DFT-r2SCAN gives Co3Fe (P4/nmm) a minimum Co–Co interatomic distance of 2.41 Å and a first-neighbor distance r(Fe–Co) of 2.44 Å.
DFT-r2SCAN predicts that Ga3Au9Ca2 (C222) has a reflectivity (450 nm) of 61 %, a reflectivity (550 nm) of 69 %, a reflectivity (633 nm) of 72 % and a reflectivity (650 nm) of 72 %.